Calculated properties

a-InGaZnO<sub>4</sub> at a low density of 4.75 g/cm³, O atom (bonded to 2 In and 1 Ga; 3.03 Å from the defect) at an O vacancy (charge +2; the missing O was bonded to 3 In; nearest metals In at 2.3 Å, In at 2.5 Å, In at 2.7 Å, Ga at 3.2 Å and Ga at 3.6 Å) / r2SCAN meta-GGA (remark: such values missed their lab check; a learned potential made the glass) / quadrupole coupling C_Q of ¹⁷O 5.92 MHz / field-gradient asymmetry η 0.32
amorphous 2:3:1 indium-gallium-zinc oxide, O atom (bonded to 1 In and 2 Ga; to 1 In, 2 Ga and 1 Zn without the defect; 3.84 Å from the defect) at interstitial H (charge -1; as a hydroxyl; nearest metals Ga at 2.5 Å, In at 2.5 Å, Ga at 2.6 Å, Ga at 3.0 Å and Ga at 3.0 Å) / LAK on r2SCAN geometries (remark: such values missed their lab check; a learned potential made the glass; it may ionize in a larger cell; metals trap two of the electrons, and in HSE06 such forms are almost never as stable as charge +1) / quadrupole coupling C_Q of ¹⁷O 4.06 MHz
amorphous In-Ga-O with In:Ga = 1:5, O atom (bonded to 4 Ga; 3.88 Å from the defect) at an O vacancy holding one H (charge +1; as H on metal; the missing O was bonded to 3 Ga; nearest metals Ga at 1.9 Å, Ga at 2.1 Å, Ga at 2.3 Å, In at 3.0 Å and Ga at 3.4 Å) / HSE06 on r2SCAN geometries (remark: such values missed their lab check; a learned potential made the glass; the sign means little, as η is near 1) / quadrupole coupling C_Q of ¹⁷O 2.33 MHz
amorphous 3:2:1 indium-gallium-zinc oxide, O atom (bonded to 2 In, 1 Ga and 1 Zn; 2.76 Å from the defect) at an O vacancy holding one H (charge -1; as H on metal; the missing O was bonded to 2 In and 1 Zn; nearest metals In at 2.0 Å, Zn at 2.3 Å, In at 2.5 Å, Ga at 2.8 Å and Ga at 3.4 Å) / LAK on r2SCAN geometries (remark: such values missed their lab check; a learned potential made the glass; it may ionize in a larger cell; metals trap two of the electrons, and in HSE06 such forms are almost never as stable as charge +1) / quadrupole coupling C_Q of ¹⁷O 1.59 MHz
amorphous 2:1:1 indium-gallium-zinc oxide, O atom (bonded to 2 In, 1 Ga and 1 Zn at 1.89 to 2.37 Å), melt-quench model no. 5, without defects / LAK on r2SCAN geometries (remark: such values missed their lab check; a learned potential made the glass) / quadrupole coupling C_Q of ¹⁷O 3.10 MHz
amorphous 1:2:1 indium-gallium-zinc oxide, O atom (bonded to 3 Ga at 1.89 to 1.98 Å), melt-quench model no. 3, without defects / r2SCAN meta-GGA (remark: such values missed their lab check; a learned potential made the glass) / quadrupole coupling C_Q of ¹⁷O 4.47 MHz / field-gradient asymmetry η 0.34
amorphous 1:1:2 indium-gallium-zinc oxide, O atom (bonded to 1 In and 2 Ga at 1.85 to 2.13 Å), melt-quench model no. 1, without defects / HSE06 on r2SCAN geometries (remark: such values missed their lab check; a learned potential made the glass) / quadrupole coupling C_Q of ¹⁷O 5.57 MHz
amorphous In-Ga-Zn oxide (In:Ga:Zn = 5:1:6), O atom (bonded to 2 In and 1 Zn; 2.70 Å from the defect) at an O vacancy holding one H (charge +1; as H on metal; the missing O was bonded to 1 In, 1 Ga and 1 Zn; nearest metals Ga at 1.8 Å, Zn at 2.0 Å, In at 2.5 Å, Zn at 3.3 Å and In at 3.8 Å) / LAK on r2SCAN geometries (remark: such values missed their lab check; a learned potential made the glass) / quadrupole coupling C_Q of ¹⁷O 5.05 MHz